DFT results

With r2SCAN meta-GGA, we obtain for Ca3Ru2Zn9 in Immm, no. 71 a stiffness coefficient c44 of 16.9 GPa, a stiffness coefficient c55 of 40.2 GPa and a stiffness coefficient c66 of 49.3 GPa.
Calculations on Hf2TiIrAu2Al3 in Amm2, no. 38 with r2SCAN meta-GGA yield a reflectivity at 450 nm of 50 %, a reflectivity at 550 nm of 50 %, a reflectivity at 633 nm of 53 % and a reflectivity at 650 nm of 54 %.
With r2SCAN meta-GGA, we obtain for Hf2GaAl in Amm2, no. 38 an Al NQCC (absolute value) of 5.25 MHz and a highest zero-field quadrupole resonance frequency of the Al nuclei of 1.51 MHz.
Calculations on Ca8Rh3Pt2 in Cmmm with r2SCAN meta-GGA yield an ε″ (interband, 0.5 eV) of 41, an ε″ (interband, 0.75 eV) of 34, an ε″ (interband, 1 eV) of 27, an ε″ (interband, 1.25 eV) of 23, an ε″ (interband, 1.5 eV) of 23 and an ε″ (interband, 2 eV) of 13.